{"compound": "RbCoOsP₂", "space_group": "I4̄m2", "method": "r2SCAN meta-GGA", "quadrupole coupling size (Co) [MHz]": 7.57, "highest NQR line (Co) [MHz]": 1.62, "field gradient Vzz (P) [×10²¹ V/m²]": -3.21, "field gradient's asymmetry (P)": 0.86}
{"compound": "C18H11ClN3O4Re", "space_group": "P-1", "method": "r2SCAN+rVV10", "quadrupole coupling size (Cl) [MHz]": 21.7, "highest NQR line (Cl) [MHz]": 11.1}
{"compound": "Ac2PH2I", "space_group": "P-3m1", "method": "r2SCAN meta-GGA", "quadrupole coupling size (H) [MHz]": 0.021, "highest NQR line (H) [MHz]": 0.016, "field gradient Vzz (I) [×10²¹ V/m²]": 13.2, "field gradient's asymmetry (I)": 0.00, "quadrupole coupling size (I) [MHz]": 219, "highest NQR line (I) [MHz]": 65.7}
{"compound": "LaRuAsN", "space_group": "P4/nmm", "method": "r2SCAN meta-GGA", "quadrupole coupling size (Ru) [MHz]": 40.1, "highest NQR line (Ru) [MHz]": 12.0, "field gradient Vzz (As) [×10²¹ V/m²]": 11.3, "field gradient's asymmetry (As)": 0.00, "quadrupole coupling size (As) [MHz]": 85.3, "highest NQR line (As) [MHz]": 42.6}